Mg4O7Zn3 (space group R-3m), R-3m chemical order, 43% hetero-pairs by rigid-ion Morse (force field) => volume 9.3 Å³ per atom
Mo6NiRu (space group Pm-3), uniaxially strained by -3% along [001] by PET-OMat-S (machine-learned potential) => volume 14.8 Å³ per atom
Mn2O8SSe (space group Amm2), (001) biaxial strain, ε = +1% by CHGNet 0.3.0 (machine-learned potential) => volume 13.4 Å³ per atom
Sn3P4 (space group P63/m) by GGA-PBEsol => volume 28.8 Å³ per atom